(0001) face of beta-Si₃N₄ bearing 6.0 NH₂ and 6.0 NH species per square nanometre, C atom (in C5H15N2Si; bonded to 3 H and N; one of 4 alike) of the adsorbed product of the step N-H* + SiMe2(NMe2)2 → N-SiMe(NMe2)2* + CH4, coverage 0.67 per nm² by PBEsol ΔSCF on r2SCAN+rVV10 geometries (remark: its lab check passed, but had no case like this; the product may have lower forms) -> C 1s core-electron binding energy (CEBE) from the adsorbate-free substrate's vacuum level on a scale anchored to one measured line 289.78 eV
the reaction SiHCl3* → SiCl3* + H* on Si-terminated C49-TiSi2(021) (axes a < c < b) by r2SCAN+rVV10//rev-vdW-DF2 (remark: the same calculation in rev-vdW-DF2 missed its lab check) -> forward barrier E_a,fwd, referenced to the adsorbed reactant 0.22 eV, E_a,app (from the gas-phase reactant) -0.13 eV
acetylacetone (enol) adsorbed on bare monoclinic HfO2(001), coverage 0.95 per nm², intact by r2SCAN+rVV10 (remark: the surface is metastable, as it has a lower form; at best metastable, as a reacted form is lower in r2SCAN+rVV10; a bond of the surface opens) -> E_ads (negative for stable adsorption) -2.82 eV
Ru(0001), with a quarter layer of O in hcp hollows (2×2), intact adsorbed EtCOOH, coverage 0.99 per nm² by r2SCAN on r2SCAN+rVV10 geometries -> work function with the adsorbate present 4.34 eV
an isolated pair of neutral Ti and Ta atoms, lowest electronic state found, head-on collision, by centre-of-mass energy by scalar-relativistic r2SCAN (remark: not checked against measurements; r2SCAN's free Ti atom has a configuration that isn't the lowest in CCSD(T); lacks spin-orbit coupling, which matters here) -> turning-point distance for a collision energy of 1 eV 1.639 Å, turning-point distance for a collision energy of 3 eV 1.577 Å, turning-point distance for a collision energy of 10 eV 1.452 Å, turning-point distance for a collision energy of 30 eV 1.277 Å, turning-point distance for a collision energy of 100 eV 1.048 Å
AlCl₂F(a) → AlCl₂(a) + F(a) on RhAl(110)-Al/Rh by harmonic transition-state theory on rev-vdW-DF2 (remark: this method missed its lab check on barriers) -> log10 of the forward rate coefficient in s⁻¹ at 200 °C 5.5, log10 of the forward rate coefficient in s⁻¹ at 300 °C 6.9, log10 of the forward rate coefficient in s⁻¹ at 400 °C 7.9, log10 of the reverse rate constant in s⁻¹ at 300 °C, per site at unit coverages 11.0, log10 γ at 300 °C, γ = reaction probability per gas-surface collision 0.0
Cl_O in amorphous In-Zn oxide (In:Zn = 5:1), at an O site originally bonded to Zn at 2.04 Å, In at 2.27 Å, In at 2.32 Å, In at 2.43 Å, In at 2.53 Å, Fermi level at the conduction band minimum, against ½Cl2 and ½O2 by HISS (remark: a learned potential made the glass; not checked against measurements; one site in one model) -> E_form, charge state +1 1.23 eV, E_form, charge state -1 2.90 eV
the reaction cyclo[C(CHCH)CHCHCHCHCH]* → cyclo[C(CHC)CHCHCHCHCH]* + H* on Mo(111) by RPBE//rev-vdW-DF2 (remark: not checked against measurements) -> energy of reaction with all species adsorbed separately -0.66 eV
CuAu-I ordered InGaAs2 in P-4m2, Pt on Ga's site, net spin 1 μB at charge 0 and 0 μB at charge -1 by DD-r2SCAN (remark: such values missed their lab check) -> vertical electron photoionization energy of the defect in charge state -1 0.26 eV, photon energy of vertical emission on hole capture at charge -1, if radiative 0.39 eV
LuCoC₂ in #38, r2SCAN structure, axes a < b < c by r²SCAN -> ballistic conductance per unit area across the (001) plane 0.278 ×10¹⁵ S/m², ballistic conductance per unit area across the (100) plane 0.463 ×10¹⁵ S/m², ballistic conductance per unit area across the (010) plane 0.254 ×10¹⁵ S/m², ballistic conductance per unit area across the (110) plane 0.409 ×10¹⁵ S/m², ballistic conductance per unit area across the (101) plane 0.432 ×10¹⁵ S/m², ballistic conductance per unit area across the (011) plane 0.299 ×10¹⁵ S/m²
wurtzite ZnO with Li on 4.17% of the cation sites and Sc on 4.17% of the cation sites, stress-free, one quasi-random Zn44Li2Sc2O48 cell, single domain by DFT-LDA (remark: not checked against measurements) -> stress-form piezoelectric constant (e33) 1.37 C m⁻², stress-form piezoelectric constant (e31) -0.67 C m⁻², stress-form piezoelectric constant (e15) -0.51 C m⁻², effective piezoelectric stress coefficient e31,f of a clamped film -1.42 C m⁻²
the gas-phase dissociative ionization e⁻ + IrOF3 → IrOF2⁺ + F + 2 e⁻ by CCSD(T)//ωB97X-D3(BJ) (remark: not checked against measurements; some of this molecule's thresholds have a large triples correction) -> thermochemical threshold at 0 K 13.34 eV
zincblende aluminium arsenide, B dopant on an As site, charge -2, no free-carrier scattering, 1e20 defects/cm³ by HSE06 (partly with r2SCAN force constants) + T-matrix and Boltzmann transport (remark: the same calculation in r2SCAN missed its lab check on dopants that give free carriers; the defect's scattering is probably a little low) -> lattice thermal conductivity κ_L at 300 K for a boundary mean free path of 20 nm 7.29 W/m-K, lattice thermal conductivity κ_L at 300 K for a boundary mean free path of 100 nm 16.5 W/m-K, lattice thermal conductivity κ_L at 300 K for a boundary mean free path of 1000 nm 33.9 W/m-K
one Al atom on free-standing graphene with a single C vacancy by HSE06+rVV10 on r2SCAN+rVV10 geometries (remark: the same calculation in r2SCAN+rVV10 missed its lab check) -> binding energy at the global-minimum site with respect to the free atom, positive if bound 5.71 eV, transition-state energy relative to the isolated atom, for passage through the sheet -4.47 eV, energy at the global minimum site vs. adatom on the pristine sheet -4.58 eV, transition-state energy for passing through the sheet, relative to an adatom on the pristine sheet -3.33 eV
cubic aluminum monophosphide, Ni at an interstitial site by DD-RSH-CAM (remark: a lower state may be missing; this method missed its lab check on levels) -> 300 K emission peak width (FWHM) for capture of a CBM electron by the +2 charge state 0.28 eV
the gas-phase dissociative ionization e⁻ + Fe(OAc)2 → Fe(OAc) + OAc⁺ (rearranged) + 2 e⁻ by ωB97M-V//ωB97X-D3(BJ) (remark: not checked against measurements; a ground state's spin is unsure) -> thermochemical threshold at 0 K 12.68 eV